Calculated properties

Y2Co3P4 (Cmce) was studied in r²SCAN, where its formation energy equals -0.87 eV per atom. Bi2Sn3Te6 (No. 166) was studied in r2SCAN+rVV10, where its formation energy equals -0.28 eV per atom. antipovite (Cu5O10P2) was studied in r²SCAN, where its formation energy equals -1.44 eV per atom. Within r²SCAN, orthorhombic YF3 (Pnma) is found to have a formation energy of -4.49 eV per atom. In the lab, it shows a formation enthalpy of -1718.8 kJ/mol (298 K). Within r2SCAN+rVV10, AgPSr (No. 194) is found to have a formation energy of -0.89 eV per atom. Within HSE06, AsNiO3 (No. 162) is found to have a formation energy of -1.30 eV per atom. Within r²SCAN, CaCoNiSi2 (No. 119) is found to have a formation energy of -0.60 eV per atom. rock salt strontium sulfide (No. 225) was studied in r2SCAN+rVV10, where its formation energy equals -2.49 eV per atom. In experiments on it, the formation enthalpy is -453 kJ/mol. Within r²SCAN, ordered Hf0.5Zr0.5O2 (No. 4) is found to have a formation energy of -3.75 eV per atom. ordered In1.5Ga0.5O3 (No. 206) was studied in r²SCAN, where its formation energy equals -1.87 eV per atom. Within r2SCAN+rVV10, SrPd (Cmcm) is found to have a formation energy of -0.58 eV per atom. Cl2LiO4Sb3 (No. 38) was studied in r²SCAN, where its formation energy equals -1.49 eV per atom. Within r²SCAN, Ba2Br2FH (No. 129) is found to have a formation energy of -2.56 eV per atom. Within r²SCAN, Ga2Nb3 (No. 127) is found to have a formation energy of -0.45 eV per atom. scandium dioxide (No. 12) was studied in r2SCAN+rVV10, where its formation energy equals -3.22 eV per atom. AlMgO4Sc (No. 160) was studied in r²SCAN, where its formation energy equals -3.38 eV per atom. Within r²SCAN, Ca2Ni7 (No. 166) is found to have a formation energy of -0.10 eV per atom. Mn3Co4Al (I4/mmm) was studied in r²SCAN, where its formation energy equals -0.23 eV per atom. Within r²SCAN, hexagonal ZrP (P63/mmc) is found to have a formation energy of -1.56 eV per atom. ferrous metasilicate (No. 15) was studied in r2SCAN+U, where its formation energy equals -2.48 eV per atom. When FeSiO3 (phase not stated) is measured, the formation enthalpy is -1155 kJ/mol (298 K). Within r2SCAN+rVV10, Ag2GeHgSe4 (No. 1) is found to have a formation energy of -0.23 eV per atom. O6Sc3V (No. 148) was studied in HSE06, where its formation energy equals -3.50 eV per atom. Within r²SCAN, MgZrF6 (Fm-3m) is found to have a formation energy of -3.97 eV per atom. FeGeMn (No. 164) was studied in r²SCAN, where its formation energy equals -0.06 eV per atom.